* low-density a-InGaZnO$_4$ (ρ = 5.53 g/cm³), O atom (of a hydroxyl; neighbours Zn at 1.96 Å (which has 5 O), In at 2.12 Å (4 O); H at 0.967 Å; 0.97 Å from the defect) at interstitial H (charge -1; as a hydroxyl; nearest metals Zn at 2.4 Å, Ga at 2.5 Å, In at 2.5 Å, In at 2.8 Å and Ga at 3.2 Å): LAK ΔSCF on r2SCAN geometries (remark: a learned potential made the glass; metals trap two of the electrons, and in HSE06 such forms are almost never as stable as charge +1; includes a lasting rearrangement of the glass; without the cell's charged background, about 0.2 eV higher per unit of positive charge) oxygen 1s core-level binding energy minus its mean value in the film without defects 1.10 eV
* Ge(OMe)4 adsorbed on α-cristobalite SiO2(101) with 4.9 single silanols per nm², 0.61 intact molecules per nm²: HSE06-D3//r2SCAN+rVV10 (remark: the same calculation in r2SCAN+rVV10 missed its lab check) E$_{ad}$ (negative values indicate attraction to the surface) -1.16 eV